Crystal & Method & Remark & Result \\
\hline
NdSe(100) (Fm$\bar{3}$m) deposited on TiSe(10$\bar{1}$0) (P6$_3$/mmc) & r²SCAN+rVV10 & - & W$_{sep}$ 1.01 J m-2; minimum distance across the interface d$_{min}$ 2.93 Å; contact potential difference -1.48 eV \\
Pnma SrIn2O4(101) on R-3m RbLuO2(10-14), fit 2 & r²SCAN+rVV10 & - & W$_{sep}$ 1.41 J m-2; minimum distance across the interface d$_{min}$ 2.13 Å; interfacial dipole 2.78 eV \\
I4/mcm KN3(001) on Pm-3m BaSnO3(110), fit 2 & r²SCAN+rVV10 & - & W$_{sep}$ 0.868 J m-2; minimum distance across the interface d$_{min}$ 2.33 Å; interfacial dipole 1.25 eV \\
RuSb$_2$(101) (Pnnm) deposited on MgO(100) (Fm$\bar{3}$m) & r²SCAN+rVV10 & - & W$_{sep}$ 0.643 J m-2; minimum distance across the interface d$_{min}$ 2.46 Å; interfacial dipole 1.67 eV \\
GeSe(001) (Pnma) deposited on FeS$_2$(100) (Pa$\bar{3}$) & r²SCAN+rVV10 & - & W$_{sep}$ 0.646 J m-2; minimum distance across the interface d$_{min}$ 2.33 Å; interfacial dipole -0.498 eV \\
CaSnO$_3$(0001) (R$\bar{3}$) deposited on BeO(0001)B (P6$_3$mc), fit 2 & r²SCAN+rVV10 & - & W$_{sep}$ 2.03 J m-2; minimum distance across the interface d$_{min}$ 1.59 Å; interfacial dipole -2.30 eV \\
I4/mmm In(101) on Fm-3m PrH2(111) & r²SCAN+rVV10 & - & W$_{sep}$ 1.21 J m-2; minimum distance across the interface d$_{min}$ 3.25 Å; contact potential difference 1.06 eV \\
P42/m PdS(110) on Fd-3m Si(110) & r²SCAN+rVV10 & - & W$_{sep}$ 2.01 J m-2; minimum distance across the interface d$_{min}$ 2.15 Å; interfacial dipole 0.732 eV \\
ZnTe(111)A (F$\bar{4}$3m) deposited on SrMg$_2$As$_2$(0001) (P$\bar{3}$m1), fit 4 & r²SCAN+rVV10 & - & W$_{sep}$ 0.945 J m-2; minimum distance across the interface d$_{min}$ 2.60 Å; interfacial dipole 0.715 eV \\
I41/a CaMoO4(001) on C2/c Y2MoO6(010) & r²SCAN+rVV10 & - & W$_{sep}$ 1.76 J m-2; minimum distance across the interface d$_{min}$ 2.31 Å; interfacial dipole -0.185 eV \\
ZrN(100) (Fm$\bar{3}$m) deposited on BaO$_2$(001) (I4/mmm) & r²SCAN+rVV10 & this method failed a lab check: work of separation & W$_{sep}$ 2.76 J m-2 \\
NiSb(10$\bar{1}$1) (P6$_3$/mmc) deposited on WC(10$\bar{1}$0) (P$\bar{6}$m2) & r²SCAN+rVV10 & - & W$_{sep}$ 3.21 J m-2; minimum distance across the interface d$_{min}$ 1.94 Å; contact potential difference -0.950 eV \\